Calculated properties

At the HSE06@PBE level, LiSbTe2 (R-3m) (-3% biaxial strain in the (0001) plane) shows a calculated band gap of 0.91 eV.

According to r2SCAN+D4, monoclinic BaCaO4 (P21/c) has a calculated band gap of 3.47 eV.

According to HSE06@PBE, B1 NaCl (P = 3 GPa) has a calculated band gap of 6.92 eV. In experiments on NaCl (rocksalt, Fm-3m) at ambient pressure, the band gap is 8.4 eV (80 K, direct, Γ15(3/2)-Γ1 interband threshold, optical absorption).

At the SCAN level, trigonal cobalt nickel germanide Co<sub>2</sub>NiGe<sub>6</sub> (P-3m1) shows a calculated band gap of 0.00 eV.